DFT results

1. Ba2InBiO [P21/m]: r2SCAN+rVV10 number of electrons in occupied 5p states per Ba atom 5.9, occupied Ba 5p band centre relative to the VBM -13.74 eV, number of electrons in occupied 5s states per In atom 1.4, occupied In 5s band centre relative to the VBM -4.86 eV, number of electrons in occupied 5p states per In atom 1.7, occupied In 5p band centre relative to the VBM -2.27 eV
2. ordered Hf0.5Zr1.5GeC [P3m1]: DFT-r2SCAN number of electrons in occupied 2p states per C atom 3.3, occupied C 2p band center relative to the Fermi level -3.42 eV
3. rubidium tribromoplumbate (RbPbBr3) [Cmcm]: r2SCAN+rVV10 number of electrons in occupied 4p states per Rb atom 6.0, occupied Rb 4p band centre relative to the VBM -9.73 eV, number of electrons in occupied 6s states per Pb atom 2.0, occupied Pb 6s band centre relative to the VBM -6.50 eV, number of electrons in occupied 6p states per Pb atom 1.4, number of electrons in occupied 4p states per Br atom 5.5
4. Y2Pd4In3 [Cmce]: DFT-r2SCAN number of electrons in occupied 4d states per Y atom 1.8, occupied Y 4d band center relative to the Fermi level -2.46 eV, number of electrons in occupied 4d states per Pd atom 9.3, occupied Pd 4d band center relative to the Fermi level -3.31 eV, number of electrons in occupied 5s states per In atom 1.1, occupied In 5s band center relative to the Fermi level -6.21 eV
5. BaSrCoO4 [P21/m]: r2SCAN+U number of electrons in occupied 5p states per Ba atom 5.9, occupied Ba 5p band centre relative to the VBM -10.83 eV, number of electrons in occupied 3d states per Co atom 6.7, occupied Co 3d band centre relative to the VBM -4.90 eV, number of electrons in occupied 2p states per O atom 5.2, occupied O 2p band centre relative to the VBM -1.85 eV
6. Rb2Gd4Cu4S9 [C2/m]: DFT-r2SCAN number of electrons in occupied 4p states per Rb atom 6.0, occupied Rb 4p band centre relative to the VBM -10.81 eV, number of electrons in occupied 5d states per Gd atom 1.9, number of electrons in occupied 4f states per Gd atom 7.1, occupied Gd 4f band centre relative to the VBM -4.88 eV, number of electrons in occupied 3d states per Cu atom 9.7
7. HfTi6Mn2 [C2/m]: DFT-r2SCAN number of electrons in occupied 5d states per Hf atom 3.2, occupied Hf 5d band center relative to the Fermi level -1.95 eV, number of electrons in occupied 3d states per Ti atom 2.9, occupied Ti 3d band center relative to the Fermi level -1.46 eV, number of electrons in occupied 3d states per Mn atom 6.1, occupied Mn 3d band center relative to the Fermi level -1.51 eV
8. YScAgIn [F-43m]: DFT-r2SCAN number of electrons in occupied 4d states per Y atom 2.2, occupied Y 4d band center relative to the Fermi level -2.12 eV, number of electrons in occupied 3d states per Sc atom 1.7, occupied Sc 3d band center relative to the Fermi level -1.60 eV, number of electrons in occupied 4d states per Ag atom 9.8, occupied Ag 4d band center relative to the Fermi level -5.14 eV
9. Cs3Pb2I3Cl4 [Immm]: r2SCAN+rVV10 number of electrons in occupied 5p states per Cs atom 6.0, occupied Cs 5p band centre relative to the VBM -8.04 eV, number of electrons in occupied 6s states per Pb atom 2.0, occupied Pb 6s band centre relative to the VBM -6.86 eV, number of electrons in occupied 6p states per Pb atom 1.5, number of electrons in occupied 5p states per I atom 5.5
10. CuAsS2 [Pna21]: DFT-r2SCAN number of electrons in occupied 3d states per Cu atom 9.7, occupied Cu 3d band centre relative to the VBM -2.19 eV, number of electrons in occupied 4s states per As atom 1.8, occupied As 4s band centre relative to the VBM -10.91 eV, number of electrons in occupied 4p states per As atom 2.7, number of electrons in occupied 3p states per S atom 4.6
11. ScIn2Al [P4/mmm]: DFT-r2SCAN number of electrons in occupied 3p states per Al atom 2.1, occupied Al 3p band center relative to the Fermi level -3.58 eV
12. Ra3SrCa2W2O12 [R3]: DFT-r2SCAN number of electrons in occupied 5d states per W atom 3.1, occupied W 5d band centre relative to the VBM -3.75 eV, number of electrons in occupied 2p states per O atom 5.1, occupied O 2p band centre relative to the VBM -1.73 eV
13. TbNi4As2 [P42/mnm]: DFT-r2SCAN number of electrons in occupied 5d states per Tb atom 2.5, number of electrons in occupied 3d states per Ni atom 8.9, occupied Ni 3d band center relative to the Fermi level -1.95 eV, number of electrons in occupied 4s states per As atom 1.5, occupied As 4s band center relative to the Fermi level -12.46 eV, number of electrons in occupied 4p states per As atom 3.8
14. Ca5AgAu2 [I4/mcm]: DFT-r2SCAN number of electrons in occupied 4d states per Ag atom 9.9, occupied Ag 4d band center relative to the Fermi level -4.79 eV, number of electrons in occupied 5d states per Au atom 9.8, occupied Au 5d band center relative to the Fermi level -4.97 eV
15. Ti5B6 [Cmmm]: DFT-r2SCAN number of electrons in occupied 3d states per Ti atom 2.8, occupied Ti 3d band center relative to the Fermi level -1.94 eV, number of electrons in occupied 2p states per B atom 2.6, occupied B 2p band center relative to the Fermi level -3.82 eV
16. Ti12CuSn3 [Pmmm]: DFT-r2SCAN number of electrons in occupied 3d states per Ti atom 3.0, occupied Ti 3d band center relative to the Fermi level -1.25 eV, number of electrons in occupied 3d states per Cu atom 9.6, occupied Cu 3d band center relative to the Fermi level -3.33 eV, number of electrons in occupied 5s states per Sn atom 1.3, occupied Sn 5s band center relative to the Fermi level -8.38 eV
17. MgIr4B4 [P42/nmc]: DFT-r2SCAN number of electrons in occupied 5d states per Ir atom 7.9, occupied Ir 5d band center relative to the Fermi level -4.22 eV, number of electrons in occupied 2p states per B atom 2.6, occupied B 2p band center relative to the Fermi level -5.79 eV
18. PdAsS [Pmn21]: DFT-r2SCAN number of electrons in occupied 3p states per S atom 4.5, occupied S 3p band center relative to the Fermi level -4.26 eV
19. Ba2IrO4 [P4/mmm]: DFT-r2SCAN number of electrons in occupied 5p states per Ba atom 5.9, occupied Ba 5p band centre relative to the VBM -11.86 eV, number of electrons in occupied 5d states per Ir atom 6.6, occupied Ir 5d band centre relative to the VBM -3.72 eV, number of electrons in occupied 2p states per O atom 5.0, occupied O 2p band centre relative to the VBM -3.01 eV
20. KPbF3 [P213]: DFT-r2SCAN number of electrons in occupied 3p states per K atom 6.0, occupied K 3p band centre relative to the VBM -11.35 eV, number of electrons in occupied 6s states per Pb atom 1.9, occupied Pb 6s band centre relative to the VBM -4.84 eV, number of electrons in occupied 6p states per Pb atom 0.7, occupied Pb 6p band centre relative to the VBM -3.31 eV
21. Zr3Ti [Cmcm]: DFT-r2SCAN number of electrons in occupied 4d states per Zr atom 3.1, occupied Zr 4d band center relative to the Fermi level -1.59 eV, number of electrons in occupied 3d states per Ti atom 2.8, occupied Ti 3d band center relative to the Fermi level -1.23 eV
22. PtCu2Au6 [C2/m]: DFT-r2SCAN number of electrons in occupied 5d states per Pt atom 9.3, occupied Pt 5d band center relative to the Fermi level -2.45 eV, number of electrons in occupied 3d states per Cu atom 9.8, occupied Cu 3d band center relative to the Fermi level -2.40 eV, number of electrons in occupied 5d states per Au atom 9.7, occupied Au 5d band center relative to the Fermi level -4.48 eV
23. SrPdZn2Al [Imm2]: DFT-r2SCAN number of electrons in occupied 4d states per Pd atom 9.5, occupied Pd 4d band center relative to the Fermi level -3.35 eV, number of electrons in occupied 3d states per Zn atom 10, occupied Zn 3d band center relative to the Fermi level -7.43 eV, number of electrons in occupied 3p states per Al atom 2.9, occupied Al 3p band center relative to the Fermi level -2.61 eV
24. Ti4ZnSbN2 [P-6m2]: DFT-r2SCAN number of electrons in occupied 5p states per Sb atom 3.4, occupied Sb 5p band center relative to the Fermi level -4.38 eV, number of electrons in occupied 2p states per N atom 4.1, occupied N 2p band center relative to the Fermi level -5.59 eV
25. Ni2ZnP2 [C2/m]: DFT-r2SCAN number of electrons in occupied 3d states per Ni atom 8.9, occupied Ni 3d band center relative to the Fermi level -2.81 eV, number of electrons in occupied 3d states per Zn atom 10, occupied Zn 3d band center relative to the Fermi level -7.87 eV, number of electrons in occupied 3p states per P atom 3.8, occupied P 3p band center relative to the Fermi level -5.46 eV
26. MnFe2Co3Sn6 [P2/m]: DFT-r2SCAN number of electrons in occupied 5s states per Sn atom 1.5, occupied Sn 5s band center relative to the Fermi level -8.01 eV, number of electrons in occupied 5p states per Sn atom 2.8, occupied Sn 5p band center relative to the Fermi level -3.68 eV
27. Pd8InSb2 [Cm]: DFT-r2SCAN number of electrons in occupied 5s states per Sb atom 1.5, occupied Sb 5s band center relative to the Fermi level -10.43 eV, number of electrons in occupied 5p states per Sb atom 3.2, occupied Sb 5p band center relative to the Fermi level -4.48 eV
28. Ca6ZnIn5 [Cmmm]: DFT-r2SCAN number of electrons in occupied 3d states per Zn atom 10, occupied Zn 3d band center relative to the Fermi level -7.18 eV, number of electrons in occupied 5s states per In atom 1.6, occupied In 5s band center relative to the Fermi level -5.27 eV, number of electrons in occupied 5p states per In atom 2.9, occupied In 5p band center relative to the Fermi level -1.52 eV
29. Na2Tl3AgCl6 [C2/m]: r2SCAN+rVV10 number of electrons in occupied 6s states per Tl atom 1.9, occupied Tl 6s band centre relative to the VBM -3.73 eV, number of electrons in occupied 6p states per Tl atom 0.8, number of electrons in occupied 4d states per Ag atom 9.9, occupied Ag 4d band centre relative to the VBM -1.64 eV, number of electrons in occupied 3p states per Cl atom 5.6
30. IrIn [C2/m]: DFT-r2SCAN number of electrons in occupied 5d states per Ir atom 8.1, occupied Ir 5d band center relative to the Fermi level -2.52 eV, number of electrons in occupied 5s states per In atom 1.1, occupied In 5s band center relative to the Fermi level -6.41 eV, number of electrons in occupied 5p states per In atom 2.0, occupied In 5p band center relative to the Fermi level -3.96 eV
31. Gd3Ni6Ga2 [Im-3m]: DFT-r2SCAN number of electrons in occupied 4s states per Ga atom 1.2, occupied Ga 4s band center relative to the Fermi level -7.31 eV, number of electrons in occupied 4p states per Ga atom 2.5, occupied Ga 4p band center relative to the Fermi level -3.23 eV
32. Y2Co2In2C [C2/m]: DFT-r2SCAN number of electrons in occupied 4d states per Y atom 2.0, occupied Y 4d band center relative to the Fermi level -2.46 eV, number of electrons in occupied 3d states per Co atom 7.8, occupied Co 3d band center relative to the Fermi level -2.24 eV, number of electrons in occupied 5s states per In atom 1.2, occupied In 5s band center relative to the Fermi level -6.05 eV